{"formula": "beta-Si3N4", "case": "Ti_Si–C_Si pair, charge -2, atom: C with 3 N at 1.41 to 1.53 Å and 1 Ti at 2.19 Å, part of the defect", "xc": "r2SCAN ΔSCF", "remark": "such values missed their lab check; the ground state's spin is unsure", "C 1s XPS chemical shift vs. C on the Si site (q = 0) [eV]": -4.09, "C 1s initial-state CLS vs. C_Si (q = 0) [eV]": -3.72, "final-state component of the C 1s CLS (vs. C_Si with q = 0) [eV]": -0.37}
{"formula": "H transfer to the surface (SiH3Cl* → SiH2Cl* + H*) on the Si-terminated Mo3Si(110) slab with a preadsorbed Br layer of 7.4 atoms nm⁻²", "case": "slab cell with a surface area of 1.35 nm²", "xc": "harmonic transition-state theory on r2SCAN+rVV10//rev-vdW-DF2", "remark": "the same calculation in rev-vdW-DF2 missed its lab check on clean surfaces' barriers; the layer rearranges into a higher form than its reference, and a lower one may exist", "lg(k_fwd/s⁻¹) at 200 °C": 2.3, "lg(k_fwd/s⁻¹) at 300 °C": 3.8, "lg(k_fwd/s⁻¹) at 400 °C": 4.9, "common logarithm of the rate constant of the back reaction in s⁻¹ per site, at 300 °C and unit coverages": 8.7, "log10(reaction probability per collision from the gas) at 300 °C, site blocking by the layer ignored": -8.9}